| Crystal | Space group | System | Functional | Remark | Result |
|---|---|---|---|---|---|
| Co₂PtNi₂ | - | thin film exposing the (001) face, about 8 Å thick ({110} on the underlying tetragonal axes), with Pd for the outermost Co | PBEsol | - | N(E) within ~0.2 eV of EF 1.128 states/eV per atom; spin polarization near EF -55.58 %; maximum spin magnetic moment on a single atom 1.850 Bohr magnetons |
| La3SbO7 | Cmcm | neutral H interstitial, 44-atom cell | r2SCAN | doubtful: the cell isn't fully relaxed | total magnetic moment per cell 1 Bohr magnetons; maximum spin magnetic moment on a single atom 0.165 Bohr magnetons |
| MnPt₂Cu₆ | C2/m, no. 12 | - | r2SCAN+rVV10 | not the ground state | calculated energy band gap 0.0 eV |
| GeSi₂C₃ | Cm, no. 8 | neutral antisite Ge on the C sublattice (site 1 of 3), 54-atom cell | HSE06 | doubtful: the result may have an error that comes from the set-up or the analysis | average displacement of first-nearest-neighbor atoms away from the defect site 0.339 Å |
| Hf₅MoRu₄ (110) surface | P4/mmm, no. 123 | 6.8 Å film | HSE06 | doubtful: it includes the strain energy of another functional's geometry | surface energy 2.7 J/m² |
| YScAgCu (110) surface | P4mm, no. 99 | 11.9 Å film | mTASK | - | work function φ 2.7 eV |
| Pb₅CdSe₃Te₃ | P1, no. 1 | neutral Pb-site vacancy (next to 1 Se and 5 Te), 24-atom cell, from the pure elements | optB86b-vdW | doubtful: it includes the strain energy of another functional's geometry | energy of formation 2.0 eV |
| Zr3InC | C2/m | (100) surface, 9.7 Å film | r2SCAN+SOC | - | N(E) within ~0.2 eV of EF 0.719 states/eV per atom |
| Ag₈Cu | - | thin film exposing the (100) face, about 9 Å thick ({731} on the underlying cubic axes), with Zn for the outermost Ag | HSE06 | - | work function φ 4.0 eV |
| La₂Au₄ZnGa₃ | C222, no. 21 | - | r2SCAN | - | N(E) within ~0.4 eV of EF 0.527 states/eV per atom |
| KInSe (110) surface | Cmcm, no. 63 | 11.8 Å film | optB88-vdW | doubtful: it includes the strain energy of another functional's geometry | surface energy 0.6 J/m² |
| CdI₂ | P-3m1, no. 164 | In incorporated on the Cd sublattice (site 3 of 3), 1 in 12 | r2SCAN+D3(BJ) | - | total magnetic moment per cell 1 Bohr magnetons; maximum spin magnetic moment on a single atom 0.321 Bohr magnetons |